Computed values

Crystal	System	Method	p-orbital spin population in the atom's PAW sphere [electrons]
alpha-quartz silicon dioxide	complex of the oxygen self-interstitial and zirconium incorporated on the silicon sublattice, charge +2, spin 1, about C1 symmetry, nucleus: O with 2 Si at 1.62 Å, 2.85 Å from the atom with the most spin	HSE06	0.008